DFT results

When a neutral C vacancy (site 1 of 2) in Lu4B3C4 (space group P2/m) (44-atom cell, from the pure elements) is calculated with HSE (remark: doubtful: it includes the strain energy of another functional's geometry), the formation energy is 1.02 eV. When a neutral Hf vacancy in HfPt6Ag (space group P4/mmm) (32-atom cell, from the pure elements) is calculated with GGA-PBEsol, the formation energy is 5.86 eV. When a neutral C interstitial in Ta3Pd (space group Pm-3n) (32-atom cell, Pd-rich) is calculated with r²SCAN, the formation energy is 1.35 eV. We ran r²SCAN on a Vac$_{\mathrm{C}}^{×}$ center in V$_{2}$CS (space group R$\bar{3}$m, #166) (28-atom supercell, referenced to the pure elements) and found that its formation energy is 2.17 eV. We ran PET-OMAD-S (machine-learned potential) on a V$_{\mathrm{Mo}}^{×}$ center (next to 4 Nb and 4 Ta) in Mo$_{4}$Nb$_{3}$Ta (space group Pmmm, #47) (32-atom supercell, referenced to the pure elements) and found that its formation energy is 2.82 eV. We ran r²SCAN on a P$_{\mathrm{Al}}^{×}$ center (site 2 of 3) in Al$_{3}$In$_{4}$P$_{7}$ (space group R3m, #160) (42-atom supercell, referenced to the pure elements) and found that its formation energy is 3.23 eV. We ran HSE on a neutral Sn vacancy in Pd5AgSn3 (space group P63/mcm) (36-atom cell, from the pure elements) (remark: doubtful: it includes the strain energy of another functional's geometry) and found that its formation energy is 2.27 eV. We ran MS0 on a neutral Pt-on-Se antisite (next to 1 Pt and 2 Ti) in TiPtS2Se2 (space group Pm) (24-atom cell, from the pure elements) (remark: doubtful: it includes the strain energy of another functional's geometry) and found that its formation energy is 1.72 eV. When a neutral O vacancy (site 4 of 4) in WTiIr2O8 (space group Cmm2) (24-atom cell, from the pure elements) is calculated with GGA-PBEsol, the formation energy is 3.95 eV. We ran r²SCAN+D3(BJ)+SOC on an Au$_{\mathrm{Nb}}^{×}$ center in AlAuNb (space group P$\bar{6}$m2, #187) (36-atom supercell, referenced to the pure elements) (remark: doubtful: it includes the strain energy of another functional's geometry) and found that its formation energy is 0.23 eV. When a V$_{\mathrm{Mo}}^{×}$ center in MoZr$_{2}$Ge$_{6}$ (space group C222, #21) (36-atom supercell, referenced to the pure elements) is calculated with TM (remark: doubtful: it includes the strain energy of another functional's geometry), the formation energy is 2.94 eV. We ran SevenNet-0 (machine-learned potential) on a neutral Cu vacancy (next to 1 Au, 1 Cu and 6 Sn) in Au2Cu3InSn6 (space group Cm) (36-atom cell, from the pure elements) and found that its formation energy is 0.21 eV. When a Pt$_{\mathrm{As}}^{×}$ center (site 2 of 2) in PtCaAs (space group P$\bar{6}$m2, #187) (36-atom supercell, referenced to the pure elements) is calculated with PET-OMAD-S (machine-learned potential), the formation energy is 1.40 eV. When a Ca$_{\mathrm{Lu}}^{×}$ center in Lu$_{2}$CaO$_{4}$ (space group Fd$\bar{3}$m, #227) (28-atom supercell, referenced to the pure elements) is calculated with MACE-MPA-0 (machine-learned potential), the formation energy is 2.94 eV. We ran vdW-DF2 on a neutral Al vacancy (site 3 of 3) in TiCo6Al5 (space group Cmmm) (36-atom cell, from the pure elements) (remark: doubtful: it includes the strain energy of another functional's geometry) and found that its formation energy is 1.80 eV. We ran HSE on a V$_{\mathrm{O}}^{×}$ center (site 1 of 6) in HfSc$_{6}$MgO$_{12}$ (space group C2, #5) (40-atom supercell, referenced to the pure elements) and found that its formation energy is 6.58 eV. We ran GGA-PBEsol on a V$_{\mathrm{O}}^{×}$ center (2-fold site) in Cr$_{2}$Sr$_{3}$O$_{8}$ (space group R$\bar{3}$m, #166) (26-atom supercell, referenced to the pure elements) (remark: doubtful: the cell isn't fully relaxed) and found that its formation energy is 4.76 eV. When a He$_{\mathrm{i}}^{×}$ center in CuLuO$_{2}$ (space group P6$_{3}$/mmc, #194) (32-atom supercell, referenced to the pure elements) is calculated with HSE, the formation energy is 0.86 eV. We ran r²SCAN on a neutral S vacancy in Nb5S2 (space group P-1) (28-atom cell, Nb-rich) and found that its formation energy is 1.05 eV. When a neutral Nb vacancy (site 3 of 3) in Nb10Ge7 (space group P-31m) (34-atom cell, Nb-rich) is calculated with r²SCAN, the formation energy is 1.65 eV. When a Cd$_{\mathrm{Hg}}^{×}$ center (next to 3 S and 1 Te) in Hg$_{2}$Cd$_{2}$S$_{3}$Te (space group Pm, #6) (32-atom supercell, referenced to the pure elements) is calculated with GGA-PBEsol, the formation energy is -0.78 eV. When a V$_{\mathrm{Ir}}^{×}$ center in ZnIrY (space group Cmcm, #63) (36-atom supercell, referenced to the pure elements) is calculated with vdW-DF-cx (remark: doubtful: it includes the strain energy of another functional's geometry), the formation energy is 1.89 eV. We ran r²SCAN on a neutral Bi vacancy in Sc5Bi4Te (space group I4/m) (30-atom cell, from the pure elements) and found that its formation energy is 3.22 eV. When a neutral Ga-on-N antisite in Sc3GaN (space group Pm-3m) (35-atom cell, from the pure elements) is calculated with PET-OMAD-S (machine-learned potential), the formation energy is 7.90 eV. When a Pd$_{\mathrm{Te}}^{×}$ center (site 3 of 3) in PdPt$_{3}$Te$_{8}$ (space group C2/m, #12) (36-atom supercell, referenced to the pure elements) is calculated with GGA-PBEsol (remark: doubtful: the cell, or its vacuum, may be too small for this result), the formation energy is 0.98 eV. We ran r²SCAN on a neutral Si vacancy (next to 2 Co, 4 Hf and 3 Zr) in Hf2ZrCo2Si3 (space group Cmcm) (48-atom cell, from the pure elements) and found that its formation energy is 4.13 eV. We ran PET-OMAD-S (machine-learned potential) on a V$_{\mathrm{Hf}}^{×}$ center in Al$_{5}$CuHf (space group P4/mmm, #123) (28-atom supercell, referenced to the pure elements) and found that its formation energy is 1.45 eV. When a H$_{\mathrm{i}}^{×}$ center in Hg$_{2}$Cd$_{2}$Se$_{3}$Te (space group P3m1, #156) (32-atom supercell, referenced to the pure elements) is calculated with BEEF-vdW (remark: doubtful: it includes the strain energy of another functional's geometry), the formation energy is 1.26 eV. We ran WC on a neutral Ir interstitial in IrAsTe (space group P21/c) (24-atom cell, from the pure elements) (remark: doubtful: it includes the strain energy of another functional's geometry) and found that its formation energy is 2.98 eV. When a V$_{\mathrm{S}}^{×}$ center (site 1 of 3) in BiCaBS$_{4}$ (space group P$\bar{1}$, #2) (28-atom supercell, referenced to the pure elements) is calculated with rVV10, the formation energy is 3.15 eV. We ran PET-OMat-S (machine-learned potential) on a V$_{\mathrm{Rh}}^{×}$ center in Rh$_{4}$Mg$_{8}$Ca (space group C2/m, #12) (26-atom supercell, referenced to the pure elements) and found that its formation energy is 1.78 eV. We ran HSE on a neutral Ga-on-Cu antisite in CaPtCuGa2 (space group I-4m2) (25-atom cell, from the pure elements) (remark: doubtful: it includes the strain energy of another functional's geometry) and found that its formation energy is -0.21 eV.